Simulation summary

Crystal; Case; Theory; Remark; Result
amorphous SiBCN with 8% H (modelled as Si28B24N54C8H10); one H2 molecule; transition-state theory on r2SCAN on r2SCAN+rVV10 geometries; "not checked against measurements; the glass is a bond-switching model; for the intact gas, which may also react with the glass; uncertain by an order of magnitude or more; a real film may be far more permeable"; "lg P at 25 °C (permeability P in mol/(m·s·Pa), dilute permeant, median over 5 cells) -22.4; lg P at 200 °C (permeability P in mol/(m·s·Pa), dilute permeant, median over 5 cells) -18.9; lg P at 400 °C (permeability P in mol/(m·s·Pa), dilute permeant, median over 5 cells) -17.2"
fluorosilicate glass (SiOF) with 7% F (modelled as Si36F8O68); one NH3 molecule, at one cell's bottleneck, centred 2.26 Å from the nearest atom of the undisturbed glass, closest contact H to O 2.19 Å; transition-state theory on r2SCAN+rVV10; "not checked against measurements; the glass is a bond-switching model; a lower path may be missing; uncertain by an order of magnitude or more; a real film may be far more permeable"; "log₁₀ gas permeability in mol·m/(m²·s·Pa), that cell, dilute limit, 200 °C -18.9; log₁₀ gas permeability in mol·m/(m²·s·Pa), that cell, dilute limit, 400 °C -17.9; log₁₀ gas permeability in mol·m/(m²·s·Pa), that cell, dilute limit, 900 °C -16.8"
sp²-bonded amorphous phase of BN; one He atom; transition-state theory on r2SCAN on r2SCAN+rVV10 geometries; "not checked against measurements; the glass is a bond-switching model; uncertain by an order of magnitude or more; a real film may be far more permeable"; "lg P at 25 °C (permeability P in mol/(m·s·Pa), dilute permeant, median over 5 cells) -32.8; lg P at 200 °C (permeability P in mol/(m·s·Pa), dilute permeant, median over 5 cells) -25.6; lg P at 400 °C (permeability P in mol/(m·s·Pa), dilute permeant, median over 5 cells) -22.0"
amorphous SiO2 of ordinary density, built by bond switching; one CO molecule; transition-state theory on r2SCAN on r2SCAN+rVV10 geometries; "not checked against measurements; the glass is a bond-switching model; uncertain by an order of magnitude or more; a real film may be far more permeable"; "lg P at 25 °C (permeability P in mol/(m·s·Pa), dilute permeant, median over 5 cells) -31.8; lg P at 200 °C (permeability P in mol/(m·s·Pa), dilute permeant, median over 5 cells) -25.9; lg P at 400 °C (permeability P in mol/(m·s·Pa), dilute permeant, median over 5 cells) -22.8; lg P at 900 °C (permeability P in mol/(m·s·Pa), dilute permeant, median over 5 cells) -19.5"
BSG dielectric containing four boron atoms per 15 silicon atoms (represented by Si30B8O72); one Ar atom; transition-state theory on rev-vdW-DF2 on r2SCAN+rVV10 geometries; "not checked against measurements; the glass is a bond-switching model; uncertain by an order of magnitude or more; a real film may be far more permeable"; "lg P at 200 °C (permeability P in mol/(m·s·Pa), dilute permeant, median over 5 cells) -25.2; lg P at 400 °C (permeability P in mol/(m·s·Pa), dilute permeant, median over 5 cells) -21.9; lg P at 900 °C (permeability P in mol/(m·s·Pa), dilute permeant, median over 5 cells) -18.5"
OSG network (SiCOH) of composition Si27C18O45H54 with 1.5 silicon atoms per CH3 group; one H2O molecule; transition-state theory on rev-vdW-DF2 on r2SCAN+rVV10 geometries; "not checked against measurements; the glass is a bond-switching model; may hold only below about 10^5 Pa; uncertain by an order of magnitude or more; a real film may be far more permeable; in some cells a lower path may be missing, or the top is approximate, as no saddle converged"; lg P at 25 °C (permeability P in mol/(m·s·Pa), dilute permeant, median over 5 cells) -14.8
hydrogenated amorphous silicon, with 10% H (modelled as H12Si108); one HCl molecule; transition-state theory on r2SCAN on r2SCAN+rVV10 geometries; "not checked against measurements; a learned potential made the glass; for the intact gas, which may also react with the glass; may be too low, as a cell with no path isn't counted; uncertain by an order of magnitude or more; a real film may be far more permeable"; "lg P at 25 °C (permeability P in mol/(m·s·Pa), dilute permeant, median over 2 cells) -61.4; lg P at 200 °C (permeability P in mol/(m·s·Pa), dilute permeant, median over 2 cells) -44.5; lg P at 400 °C (permeability P in mol/(m·s·Pa), dilute permeant, median over 2 cells) -35.9"
amorphous SiOCN (hydrogen content 11 at.%, cell composition Si40O40N18C10H14); one N2 molecule; transition-state theory on PBE0-D3(BJ) on r2SCAN+rVV10 geometries; "not checked against measurements; the glass is a bond-switching model; for the intact gas, which may also react with the glass; uncertain by an order of magnitude or more; a real film may be far more permeable"; "lg P at 25 °C (permeability P in mol/(m·s·Pa), dilute permeant, median over 5 cells) -30.0; lg P at 200 °C (permeability P in mol/(m·s·Pa), dilute permeant, median over 5 cells) -24.4; lg P at 400 °C (permeability P in mol/(m·s·Pa), dilute permeant, median over 5 cells) -21.5"
hydrogenated amorphous silicon carbonitride (SiCN:H) with 21% H (modelled as Si46N32C26H28); one Kr atom; transition-state theory on r2SCAN+rVV10; "not checked against measurements; the glass is a bond-switching model; uncertain by an order of magnitude or more; a real film may be far more permeable"; "lg P at 25 °C (permeability P in mol/(m·s·Pa), dilute permeant, median over 5 cells) -73.6; lg P at 200 °C (permeability P in mol/(m·s·Pa), dilute permeant, median over 5 cells) -51.7; lg P at 400 °C (permeability P in mol/(m·s·Pa), dilute permeant, median over 5 cells) -40.7"
Ta2O5 glass; one H2 molecule; transition-state theory on PBE0-D3(BJ) on r2SCAN+rVV10 geometries; "not checked against measurements; a learned potential made the glass; uncertain by an order of magnitude or more; a real film may be far more permeable; in some cells a lower path may be missing, or the top is approximate, as no saddle converged"; "lg P at 25 °C (permeability P in mol/(m·s·Pa), dilute permeant, median over 5 cells) -31.2; lg P at 200 °C (permeability P in mol/(m·s·Pa), dilute permeant, median over 5 cells) -24.7; lg P at 400 °C (permeability P in mol/(m·s·Pa), dilute permeant, median over 5 cells) -21.5"
hybrid organosilica glass (SiCOH) with CH2 substituted for one in four bridging oxygens (simulation cell Si32C16O48H32); one NH3 molecule; transition-state theory on r2SCAN+rVV10; "not checked against measurements; the glass is a bond-switching model; may hold only below about 10^4 Pa; uncertain by an order of magnitude or more; a real film may be far more permeable; in some cells a lower path may be missing, or the top is approximate, as no saddle converged, or what the saddle joins is unconfirmed"; lg P at 25 °C (permeability P in mol/(m·s·Pa), dilute permeant, median over 5 cells) -20.9
Si30C10O55H30 supercell representing OSG (SiCOH) with 1 terminal methyl per 3 Si; one H2 molecule; transition-state theory on r2SCAN+rVV10; "not checked against measurements; the glass is a bond-switching model; uncertain by an order of magnitude or more; a real film may be far more permeable; in some cells the gas only turns or shifts at the saddle, or the top is approximate, as no saddle converged"; "lg P at 25 °C (permeability P in mol/(m·s·Pa), dilute permeant, median over 5 cells) -16.0; lg P at 200 °C (permeability P in mol/(m·s·Pa), dilute permeant, median over 5 cells) -14.6; lg P at 400 °C (permeability P in mol/(m·s·Pa), dilute permeant, median over 5 cells) -13.9"
Si4O5N2 glass; one NH3 molecule, one amorphous cell, at its Si6N1O5 ring bottleneck, nearest atom 1.67 Å from the center in the gas-free matrix, minimum penetrant–matrix distance H–O 1.78 Å; transition-state theory on r2SCAN+rVV10; "not checked against measurements; a learned potential made the glass; may hold only below about 10^-3 Pa; uncertain by an order of magnitude or more; a real film may be far more permeable"; log₁₀ gas permeability in mol·m/(m²·s·Pa), that cell, dilute limit, 25 °C -33.5
amorphous Nb2O5; one Ar atom; transition-state theory on r2SCAN+rVV10; "not checked against measurements; a learned potential made the glass; uncertain by an order of magnitude or more; a real film may be far more permeable; in some cells the top is approximate, as no saddle converged"; "lg P at 25 °C (permeability P in mol/(m·s·Pa), dilute permeant, median over 5 cells) -53.4; lg P at 200 °C (permeability P in mol/(m·s·Pa), dilute permeant, median over 5 cells) -39.0; lg P at 400 °C (permeability P in mol/(m·s·Pa), dilute permeant, median over 5 cells) -31.6"
hydrogenated amorphous silicon carbonitride (SiCN:H) with 39% H (modelled as Si36N22C28H54); one NH3 molecule, at one cell's bottleneck, centred 1.9 Å from the nearest atom of the undisturbed glass, closest contact N to H 2.02 Å; transition-state theory on r2SCAN+rVV10; "not checked against measurements; the glass is a bond-switching model; uncertain by an order of magnitude or more; a real film may be far more permeable"; "log₁₀ gas permeability in mol·m/(m²·s·Pa), that cell, dilute limit, 200 °C -18.3; log₁₀ gas permeability in mol·m/(m²·s·Pa), that cell, dilute limit, 400 °C -17.4"
a-C:H with 36 at.% H (modeled as C96H54); one HCl molecule; transition-state theory on rev-vdW-DF2 on r2SCAN+rVV10 geometries; "not checked against measurements; the glass is a bond-switching model; may hold only below about 10^4 Pa; for the intact gas, which may also react with the glass; uncertain by an order of magnitude or more; a real film may be far more permeable; in some cells a lower path may be missing"; lg P at 25 °C (permeability P in mol/(m·s·Pa), dilute permeant, median over 5 cells) -53.7
amorphous silicon oxycarbide with 9% C and no H (modelled as Si42C10O64); one CH4 molecule; transition-state theory on r2SCAN+rVV10; "not checked against measurements; the glass is a bond-switching model; uncertain by an order of magnitude or more; a real film may be far more permeable"; "lg P at 200 °C (permeability P in mol/(m·s·Pa), dilute permeant, median over 5 cells) -29.2; lg P at 400 °C (permeability P in mol/(m·s·Pa), dilute permeant, median over 5 cells) -25.1; lg P at 900 °C (permeability P in mol/(m·s·Pa), dilute permeant, median over 5 cells) -20.7"
borophosphosilicate glass with three B and two P to 14 Si (modelled as Si28B6P4O75); one H2 molecule, at one cell's bottleneck, in a ring of 5 Si, 1 B, 1 P and 7 O atoms, centred 2.1 Å from the nearest atom of the undisturbed glass, closest contact H to O 2.38 Å; transition-state theory on r2SCAN+rVV10; "not checked against measurements; the glass is a bond-switching model; uncertain by an order of magnitude or more; a real film may be far more permeable"; "log₁₀ gas permeability in mol·m/(m²·s·Pa), that cell, dilute limit, 25 °C -18.1; log₁₀ gas permeability in mol·m/(m²·s·Pa), that cell, dilute limit, 200 °C -16.1; log₁₀ gas permeability in mol·m/(m²·s·Pa), that cell, dilute limit, 400 °C -15.1; log₁₀ gas permeability in mol·m/(m²·s·Pa), that cell, dilute limit, 900 °C -13.9"
ZrO2 glass; one H2 molecule; transition-state theory on r2SCAN+rVV10; "not checked against measurements; a learned potential made the glass; for the intact gas, which may also react with the glass; uncertain by an order of magnitude or more; a real film may be far more permeable; in some cells the gas reacts beyond the saddle, or a lower path may be missing"; "lg P at 25 °C (permeability P in mol/(m·s·Pa), dilute permeant, median over 5 cells) -50.1; lg P at 200 °C (permeability P in mol/(m·s·Pa), dilute permeant, median over 5 cells) -36.7; lg P at 400 °C (permeability P in mol/(m·s·Pa), dilute permeant, median over 5 cells) -29.9"
Si22C22O33H66 model of organosilicate glass (SiCOH) with a methyl-to-silicon ratio of 1; one HCl molecule; transition-state theory on rev-vdW-DF2 on r2SCAN+rVV10 geometries; "not checked against measurements; the glass is a bond-switching model; uncertain by an order of magnitude or more; a real film may be far more permeable; in some cells a lower path may be missing, or the top is approximate, as no saddle converged, or one of the path's saddles is unconfirmed, so the barrier may be too low"; "lg P at 200 °C (permeability P in mol/(m·s·Pa), dilute permeant, median over 5 cells) -16.3; lg P at 400 °C (permeability P in mol/(m·s·Pa), dilute permeant, median over 5 cells) -15.9"
amorphous Al2O3; one N2 molecule, at one cell's bottleneck, in a ring of 5 Al and 5 O atoms, centred 0.79 Å from the nearest atom of the undisturbed glass, closest contact N to Al 2.18 Å; transition-state theory on r2SCAN+rVV10; "not checked against measurements; a learned potential made the glass; bonds of the glass change; for the intact gas, which may also react with the glass; a lower path may be missing; uncertain by an order of magnitude or more; a real film may be far more permeable"; "log₁₀ gas permeability in mol·m/(m²·s·Pa), that cell, dilute limit, 25 °C -105.1; log₁₀ gas permeability in mol·m/(m²·s·Pa), that cell, dilute limit, 200 °C -72.0; log₁₀ gas permeability in mol·m/(m²·s·Pa), that cell, dilute limit, 400 °C -55.2"
HfO2 glass; one He atom, at the bottleneck found in one amorphous cell, encircled by 4 Hf and 4 O atoms, centered 1.2 Å from the closest unperturbed network atom, He and Hf making the closest contact at 2.06 Å; transition-state theory on r2SCAN+rVV10; "not checked against measurements; a learned potential made the glass; bonds of the glass change; uncertain by an order of magnitude or more; a real film may be far more permeable"; "log₁₀ gas permeability in mol·m/(m²·s·Pa), that cell, dilute limit, 25 °C -47.5; log₁₀ gas permeability in mol·m/(m²·s·Pa), that cell, dilute limit, 200 °C -34.9; log₁₀ gas permeability in mol·m/(m²·s·Pa), that cell, dilute limit, 400 °C -28.6"
phosphosilicate glass (PSG) with P:Si = 1:8 (Si32P4O74 model); one CH4 molecule, one amorphous cell, at its Si9P1O10 ring bottleneck, nearest atom 2.23 Å from the center in the gas-free matrix, minimum penetrant–matrix distance H–O 2.01 Å; transition-state theory on r2SCAN+rVV10; "not checked against measurements; the glass is a bond-switching model; uncertain by an order of magnitude or more; a real film may be far more permeable"; "log₁₀ gas permeability in mol·m/(m²·s·Pa), that cell, dilute limit, 25 °C -37.8; log₁₀ gas permeability in mol·m/(m²·s·Pa), that cell, dilute limit, 200 °C -29.6; log₁₀ gas permeability in mol·m/(m²·s·Pa), that cell, dilute limit, 400 °C -25.3; log₁₀ gas permeability in mol·m/(m²·s·Pa), that cell, dilute limit, 900 °C -20.9"
OH-containing amorphous SiO2 (OH/Si molar ratio 1/6, cell composition Si36O75H6); one CO molecule; transition-state theory on rev-vdW-DF2 on r2SCAN+rVV10 geometries; "not checked against measurements; the glass is a bond-switching model; uncertain by an order of magnitude or more; a real film may be far more permeable; in some cells one of the path's saddles is unconfirmed, so the barrier may be too low, or what the saddle joins is unconfirmed, or the top is approximate, as no saddle converged"; "lg P at 25 °C (permeability P in mol/(m·s·Pa), dilute permeant, median over 5 cells) -26.4; lg P at 200 °C (permeability P in mol/(m·s·Pa), dilute permeant, median over 5 cells) -22.1; lg P at 400 °C (permeability P in mol/(m·s·Pa), dilute permeant, median over 5 cells) -19.9"